DFT results

Q: What does r2SCAN+rVV10 give for the reaction O-SiH2(NHtBu)* + NH3 → O-SiH(NH2)(NHtBu)* + H2 (co-reactant's ligand exchange; following O-H* + SiH2(NHtBu)2 → O-SiH2(NHtBu)* + tBuNH2; the grafted Si is bonded to one O of the surface) on α-cristobalite SiO₂(101) surface with 4.9 single silanol groups/nm² (simulation cell of area 1.63 nm²)?
A: The lower bound on the transition state's imaginary frequency is 551 cm-1.